Simulation summary

- RhCd2 (space group P4/mmm): HSE03 volume 21 Å³ per atom
- monoclinic BiInS3 (space group P21/m), +0.8% biaxial strain in the (010) plane: DFT-r2SCAN volume 26 Å³ per atom